| Crystal | Symmetry | Method | Middle principal plasma frequency normalised by the highest | Solar absorptance of a flat surface [%] | Visible light transmittance of a film 10 nm thick [%] | LSPR quality factor −ε′/ε″ (λ = 633 nm) | Reflectance at 633 nm [%] | Polarization-dependent reflectance difference (633 nm) [points] |
|---|---|---|---|---|---|---|---|---|
| PrSbTe | P4/nmm, #129 | r2SCAN meta-GGA | 1 | 52 | 54 | 0.00 | 32 | 2 |